{"formula": "LaFeCoB2 (100) surface", "sg": "No. 119", "case": "d_slab = 7.3 Å", "xc": "r2SCAN+rVV10", "work function [eV]": 3.9}
{"formula": "TaVNi6", "sg": "Pmm2", "xc": "DFT (r2SCAN)", "density of states within about 0.4 eV of the Fermi level [states/eV per atom]": 0.721}
{"formula": "CoNiCu3", "sg": "No. 8", "xc": "PET-OMat-S (machine-learned potential)", "bulk modulus [GPa]": 165}
{"formula": "MnAlB (010) surface", "sg": "No. 12", "case": "d_slab = 7.3 Å", "xc": "DFT (r2SCAN)", "density of states within about 0.2 eV of the Fermi level [states/eV per atom]": 0.370, "spin polarisation near the Fermi level [%]": -49.98, "largest spin moment on one atom [μB]": 2.845}
{"formula": "ordered Al0.5Ga1.5SSe2", "sg": "No. 1", "xc": "DFT (PBEsol)", "remark": "doubtful: it relaxed to a cell whose proportions differ from the given one's by over 8%", "longitudinal speed of sound in a polycrystal [km/s]": 3.729, "transverse speed of sound in a polycrystal [km/s]": 2.198, "elastic Debye temperature [K]": 252.6}
{"formula": "LaInAl", "sg": "No. 187", "xc": "DFT (PBEsol)", "volume [Å³ per atom]": 25}
{"formula": "Rb2GeBr2I2 (100) surface", "sg": "No. 139", "case": "d_slab = 13.6 Å", "xc": "DFT (r2SCAN)", "ionization potential [eV]": 5.2}
{"formula": "WMo3S3Te5", "sg": "Pm", "case": "neutral Mo vacancy (site 3 of 3), 24-atom cell, from the pure elements", "xc": "rVV10", "defect formation energy [eV]": 3.4}
{"formula": "TaIrSi", "sg": "No. 11", "case": "Bi substitutional on Si (BiSi) (next to 5 Ir and 4 Ta), 1-in-12 replacement", "xc": "r2SCAN+SOC", "remark": "doubtful: it includes the strain energy of another functional's geometry", "substitution energy [eV]": 5.0}
{"formula": "Ta2Mo4BC3", "sg": "No. 38", "xc": "DFT (LDA)", "remark": "doubtful: it includes the strain energy of another functional's geometry", "energy of mixing from TaMo2B2 and TaMo2C2 in the P4/mbm structure [meV/atom]": 26.73}
{"formula": "Zr4ZnC2Bi", "sg": "P-6m2", "case": "neutral Zr-on-Bi antisite, 32-atom cell", "xc": "r2SCAN+D3(BJ)-ATM", "density of states within about 0.4 eV of the Fermi level [states/eV per atom]": 0.620}
{"formula": "Ga2AlBAs4 (11-20) surface", "sg": "No. 160", "case": "d_slab = 7.7 Å", "xc": "hybrid DFT (HSE06)", "ionization potential [eV]": 5.5}
{"formula": "Ni3InSnSe2", "sg": "R-3m", "case": "neutral Sn vacancy, 28-atom cell", "xc": "DFT (r2SCAN)", "mean outward shift of the defect site's first shell of neighbours [Å]": 0.099, "largest shift of a host atom [Å]": 0.142}
{"formula": "ordered PtS0.5SeTe0.5", "sg": "No. 4", "case": "P substitutional on Se (PSe) (next to 2 Pt and 1 Te), dopant: P, 12.5%", "xc": "rVV10", "remark": "doubtful", "net spin moment of the cell [μB]": 0.000, "largest spin moment on one atom [μB]": 0.000}
{"formula": "Co3CuN", "sg": "Pm-3m", "xc": "DFT (r2SCAN)", "density of states within about 0.4 eV of the Fermi level [states/eV per atom]": 0.533, "spin polarisation near the Fermi level [%]": -69.16, "largest spin moment on one atom [μB]": 1.644}
{"formula": "CoPdAu2Sn4 (010) surface", "sg": "No. 12", "case": "d_slab = 10.3 Å", "xc": "DFT (PBEsol)", "density of states within about 0.2 eV of the Fermi level [states/eV per atom]": 0.639}
{"formula": "ZrTi5C6", "sg": "No. 164", "xc": "hybrid DFT (HSE06)", "density of states within about 0.4 eV of the Fermi level [states/eV per atom]": 0.107}
{"formula": "Y4RuNi3", "sg": "P4/mmm", "xc": "DFT (r2SCAN)", "volume [Å³ per atom]": 19}
{"formula": "NiCu5 (10-10) surface", "sg": "No. 164", "case": "d_slab = 8.7 Å", "xc": "MEAM (force field)", "surface energy [J/m²]": 1.4}
{"formula": "La3Au2Si4 (001) surface", "sg": "No. 12", "case": "d_slab = 8.3 Å", "xc": "hybrid DFT (HSE06)", "calculated band gap [eV]": 0.0}
{"formula": "Cd5OS4", "sg": "No. 119", "xc": "DFT (r2SCAN)", "calculated band gap [eV]": 1.2}
{"formula": "Hf2PtNiSi2", "sg": "No. 160", "xc": "PET-OMat-S+D3(BJ) (machine-learned potential)", "energy of formation [eV per atom]": -0.9}
{"formula": "Sc3Cu3SiGe2", "sg": "P-62m", "case": "(10-10) surface, 22.2 Å film", "xc": "DFT (PBEsol)", "surface energy [J/m²]": 1.9}
{"formula": "Cs2RbI3", "sg": "Immm", "case": "(100) surface, 10.6 Å film", "xc": "DFT (PBEsol)", "ionization potential [eV]": 5.2}
{"formula": "Ti2V3Mo2", "sg": "No. 12", "xc": "DFT (PBEsol)", "density of states within about 0.4 eV of the Fermi level [states/eV per atom]": 1.380}
{"formula": "Pt2NiZn (100) surface", "sg": "No. 139", "case": "d_slab = 7.8 Å", "xc": "AM05", "net moment [μB per atom]": 0.2}
{"formula": "dicesium sodium yttrium hexachloride", "sg": "No. 225", "case": "S substitutional on Cl (SCl), 1-in-24 replacement", "xc": "DFT (r2SCAN)", "lattice constant a [Å]": 10.76, "mean distance from the doped site to its 2 nearest neighbours [Å]": 2.724, "change in volume per atom [%]": 0.402}
{"formula": "Heusler TiCo2Ge (110) surface", "case": "d_slab = 6.1 Å", "xc": "DFT (PBEsol)", "surface energy [J/m²]": 1.9}
{"formula": "Hf2ZrCN2", "sg": "No. 71", "xc": "optPBE-vdW", "remark": "doubtful: it includes the strain energy of another functional's geometry", "energy of formation [eV per atom]": -1.7}
{"formula": "Cu2GeSTe2", "sg": "No. 8", "case": "neutral Ge-site vacancy (VGe), 30-atom simulation cell, with respect to the elemental phases", "xc": "PET-OMat-S (machine-learned potential)", "defect formation energy [eV]": 1.0}
{"formula": "NbMoS2Se2", "sg": "C2/m", "case": "sheet, 1 layer", "xc": "MS1", "density of states within about 0.2 eV of the Fermi level [states/eV per atom]": 0.490}
{"formula": "SrCa2O3", "sg": "P-3m1", "xc": "rigid-ion Morse (force field)", "volume [Å³ per atom]": 15}